Computed values

| Compound | Case | Theory | Remark | Distance from Ta to its nearest atom [Å] |
|---|---|---|---|---|
| Ta interstitial in a-Al$_2$O$_3$ | defect charge +2, energetically preferred site of each cell, arithmetic mean over cells | r2SCAN | this method missed its lab check; a learned potential made the glass | 1.95 |